DFT results

As measured, MgO (Fm-3m) has an electron affinity of 1 eV. We ran DFT-PBEsol on the (10-10) surface of h-MgO in P63/mmc (18.1 Å film) and found that its electron affinity is 2.1 eV. We ran DFT-PBE on a S dopant on an O site in Mg₆SnPbO₂ in I4/mmm (1 in 6) and found that its density of states within about 0.4 eV of the Fermi level is 0.156 states/eV per atom. We ran HSE06@PBE on the (10-10) surface of MgZnO2 in R-3m (4.4 Å film) and found that its ionization potential is 5.6 eV. When Al substituting for Ga (site 1 of 4) in Ga4Se3S in P3m1 (1 in 16) is calculated with PBE+D3(BJ), the lattice constant a is 3.738 Å, the lattice constant c is 15.76 Å, the mean distance from the doped site to its 4 nearest neighbours is 2.444 Å and the change in volume per atom is -0.002 %. We ran DFT (r2SCAN) on LiGaSeS in Cm (remark: doubtful: it includes the strain energy of another functional's geometry) and found that its energy of mixing from LiGaS2 and LiGaSe2 in the R3m structure is 5.498 meV/atom. When neutral Cu at an interstitial site in ordered CdS₀.₇₅Se₀.₂₅ in P3m1 (32-atom cell, from the pure elements) is calculated with LAK (remark: doubtful: it includes the strain energy of another functional's geometry), the defect formation energy is 2.3 eV. We ran DFT (r2SCAN) on the (101̄0) face of YNiAl in P6̄2m (18.1 Å film) and found that its work function is 3.0 eV. When the (110) surface of L10 NiFe in P4/mmm (8.7 Å film) is calculated with DFT-PBEsol, the mean distance to the nearest neighbour is 2.440 Å, the distance between the film's outermost nuclei is 6.965 Å and the shortest distance between two atoms is 2.423 Å. When the (100) face of Sc₃Pb in I4/mmm (6.5 Å film) is calculated with rVV10, the work function is 3.6 eV. We ran DFT-PBEsol on the (112̄0) face of ordered In₀.₂Ga₀.₈P in R3m (7.8 Å film) and found that its mean distance to the nearest neighbour is 2.351 Å, its distance between the film's outermost nuclei is 6.841 Å and its shortest distance between two atoms is 2.319 Å. When TaAs in I41md is calculated with r2SCAN+D3(BJ), the elastic constant C44 is 100.9 GPa, the Poisson's ratio (Hill average) is 0.258, the longitudinal speed of sound in a polycrystal is 5.258 km/s, the transverse speed of sound in a polycrystal is 3.001 km/s and the elastic Debye temperature is 385.5 K. When neutral Zr on the vanadium site in C15 ZrV₂ in Fd3̄m (24-atom cell) is calculated with DFT-PBE, the density of states within about 0.4 eV of the Fermi level is 1.593 states/eV per atom. Measurements on bulk SiO2 (quartz, P3121) find a band gap of 9.0 eV (approximate). When the (0001) face of α-quartz SiO₂ in P3₂21 (7.3 Å film) is calculated with DFT-PBE, the calculated band gap is 3.6 eV. We ran DFT (r2SCAN) on the (10-10) surface of 2H-SiC in P63mc (5.4 Å film, hydrogen-capped) and found that its ionization potential is 5.3 eV. We ran HSE06@PBE on B₄N₃P in Cm and found that its calculated widest gap near the Fermi level is 1.697 eV and its calculated gap between filled and empty levels is 1.697 eV. When the (0001) face of alpha-Ga₂O₃ (9.0 Å film) is calculated with HSE06@PBE, the ionization potential is 8.3 eV.